Calculated properties

Si(001)-(2×1) surface terminated with hydrogen except at the reaction site, band of the antisymmetric C-H stretch of CH3 bonded to Ge (2 modes per cell) at the reacting site after the step SiH3CH3(g) → SiH3* + CH3* (at the two atoms of one dimer (bare Ge and bare Ge)), 2.4 nm² cell
functional: rev-vdW-DF2
remark: not checked against measurements; the product may have lower forms
out-of-plane IR intensity per cell: 0.2 km/mol

a-SiO$_2$ (4.1 OH/nm²), band of the O-H stretch of hydrogen-bonded OH bonded to Si (the highest in wavenumber of 3 such; one mode per cell) at the reacting site before the step O-H* + SiMe3Cl → O-SiMe3* + HCl, 1.5 nm² cell
functional: DFT-PBEsol
remark: not checked against measurements; one small patch, and a learned potential made the glass
out-of-plane IR intensity per cell: 7.7 km/mol